Simulation summary

## pristine (010) facet of Pnma NiSi (smallest lattice constant b), F atom (bonded to Mo, and to Si of the surface; one of 2 alike) of intact adsorbed MoF6, at a coverage of 0.89/nm²
r²SCAN ΔSCF on r²SCAN+rVV10 geometries results
remark: not checked against measurements; the thin slab distorts; the surface is metastable, as it has a lower form; partly dissociated, with a bond stretched by over 18%; at best metastable, as a reacted form is lower
core-level F 1s binding-energy shift (relative to F bonded to Mo in gaseous MoF6, after adding the adsorbate-free surface's work function): -2.43 eV
initial-state part of the F 1s shift (relative to F bonded to Mo in gaseous MoF6, after adding the adsorbate-free surface's work function): -0.58 eV
final-state (screening) part of the F 1s shift (relative to F bonded to Mo in gaseous MoF6, after adding the adsorbate-free surface's work function): -1.85 eV

## gas-phase dissociation PCl2(NEt2)⁻ → PCl2 + NEt2⁻
ωB97M-V//ωB97X-D3(BJ) results
remark: not checked against measurements
dissociation energy at 0 K: 3.24 eV

## one P atom on free-standing monolayer h-BN with a single N vacancy, the relaxed defect's two sides differ, and one is called the upper
rev-vdW-DF2 on r²SCAN+rVV10 geometries results
remark: barely checked against measurements
binding energy (at its deepest site, against the free atom, positive if bound): 7.18 eV
energy relative to an adatom on the pristine sheet (at its deepest site): -7.02 eV

## hydrogenated amorphous silicon carbonitride (SiCN:H) with 21% H (modelled as Si46N32C26H28), one H2O molecule, at one cell's bottleneck, in a ring of 9 Si, 4 C and 5 N atoms, centred 1.42 Å from the nearest atom of the undisturbed glass, closest contact H to H 1.71 Å, at the transition state
r²SCAN+rVV10 results
remark: the glass is a bond-switching model; for the intact gas, which may also react with the glass
harmonic wavenumber of the guest with the glass held still (7th highest mode): 320 cm-1
harmonic wavenumber of the guest with the glass held still (8th highest mode): 240 cm-1